formula; space group; theory; remark; net magnetization [μ_B/atom]
HgAg2SiSeS3; Cm, no. 8; r2SCAN+rVV10; -; 0.0
LaBS3; Pna2_1, no. 33; r2SCAN; -; 0.0
Bi2CdBa2; Cmc2_1, no. 36; r2SCAN+rVV10; -; 0.0
ZnTb5Te4; I4/m, no. 87; r2SCAN+rVV10; 4f moments left out; 0.0
GaCoFe14; Cmmm, no. 65; r2SCAN; -; 2.4
double perovskite SnMgLa2O6; -; r2SCAN; -; 0.0
InPt2Se3; P-3m1, no. 164; r2SCAN; -; 0.0
TcIr; P-6m2; r2SCAN; -; 0.0
Bi3Gd2Ca3; P6_3/mcm, no. 193; r2SCAN; -; 2.1
Gd3Pt; Pnma; r2SCAN; -; 5.9
Ru3Er2Si5; Ibam, no. 72; r2SCAN; 4f moments left out; 0.0
Zn3V2O8; P-1; r2SCAN+U; -; 0.0
Sn3InTe4; P4/mmm, no. 123; r2SCAN+rVV10; -; 0.0
AlIn3P4; P-43m, no. 215; r2SCAN+rVV10; -; 0.0
CdGaAsS; R3m; HSE06+D3; -; 0.0
Bi3Tm4Te; Cmmm, no. 65; r2SCAN+rVV10; 4f moments left out; 0.0